{"compound": "Sb₂Te₃ (antimony telluride)", "system": "Te recoil, tetradymite structure, 6 bonded Sb neighbours, 140-atom simulation cell, 0 K, lattice from r2SCAN+rVV10, PKA velocity along [0.07 -1 0.93 0.13], misaligned 47° from the nearest bond direction, straight-line closest approach 1.9 Å to the Te atom 4.0 Å downstream, single MD trajectory after a 13.1 eV recoil", "method": "r2SCAN molecular dynamics", "final number of antimony vacancies (V_Sb)": 0.00, "final number of tellurium vacancies (V_Te)": 1, "number of displaced atoms remaining (interstitial, off-site or antisite)": 3, "number of replacement atoms (excluding antisites)": 0.00, "final PKA displacement [Å]": 3.4}